AlAu2La2 (space group P4/mbm, No. 127) by optB88-vdW → calculated bandgap energy 0.0 eV
S3Sc2Y (space group P-3m1, No. 164) by r2SCAN → calculated bandgap energy 0.0 eV
Ag4Al3GaTe8 (space group Cm, No. 8) by PBEsol → calculated bandgap energy 0.0 eV
RhPt3 (space group Pm-3m) by r2SCAN → calculated bandgap energy 0.0 eV
Sc3InGa2Al4N10 (space group C2) by r2SCAN → calculated bandgap energy 3.0 eV
AlB7Sb8 (space group Imm2, No. 44) by TASK → calculated bandgap energy 0.6 eV
Rh2YZn2 (space group P4/mbm, No. 127), (100) surface plane, 10.8 Å thick film by HSE06 → calculated bandgap energy 0.0 eV
FePt2 (space group P-62m), (10-10) surface, 19.1 Å film by HSE06 → calculated bandgap energy 0.0 eV
FePt2Au, (11-20) film, about 8 Å thick, with Li for the outermost Au by PBEsol → calculated bandgap energy 0.0 eV
α-TeVO4 (space group P21/c), (001) surface, 12.1 Å film by HSE12 → calculated bandgap energy 3.3 eV
Pt7Sn3 (space group C2/m, No. 12) by HSE06 → calculated bandgap energy 0.0 eV
BaMgS2 (space group Pnma, No. 62) by r2SCAN+SOC → calculated bandgap energy 2.8 eV
copper aluminum diselenide (space group R3m, No. 160), (11-20) surface plane, 9.9 Å thick film by HSEsol → calculated bandgap energy 1.2 eV [experiment: bulk CuAlSe2 (chalcopyrite, I-42d): band gap 2.7 eV (direct)]
Al2C2MnMo3 (space group P3m1, No. 156), (11-20) surface plane, 5.9 Å thick film by HSE06 → calculated bandgap energy 0.0 eV
K2IrCl2Br4 (space group C2/m), (001) surface, 11.7 Å film by vdW-DF-cx → calculated bandgap energy 0.0 eV
Ba2PdPt (space group P2_1/m, No. 11) by LAK → calculated bandgap energy 0.0 eV
InLaO (space group P4/nmm, No. 129), (100) surface plane, 10.1 Å thick film by BLYP → calculated bandgap energy 0.0 eV
HfS2Se3TeZr2 (space group Cm, No. 8) by HSE06+D3(BJ) → calculated bandgap energy 0.5 eV
cadmium oxide (space group P6_3/m, No. 176), (10-10) surface plane, 19.7 Å thick film by HSE06 → calculated bandgap energy 1.3 eV [experiment: bulk CdO (Fm-3m): optical gap 2.1 eV (mostly optical gaps, may exceed electronic gap)]
Cu2AlBS4 (space group C2) by TPSS → calculated bandgap energy 1.9 eV
Br4Cl2PdRb2 (space group I4/mmm, No. 139), (101) surface plane, 17.6 Å thick film by TASK → calculated bandgap energy 1.2 eV
Pt3Te8 (space group R-3, No. 148) by rVV10 → calculated bandgap energy 0.0 eV
LaRu2Si2N (space group I4/mmm), (100) surface, 8.1 Å film by PBEsol → calculated bandgap energy 0.0 eV
CSe3Ta3 (space group R-3, No. 148) by r2SCAN → calculated bandgap energy 0.0 eV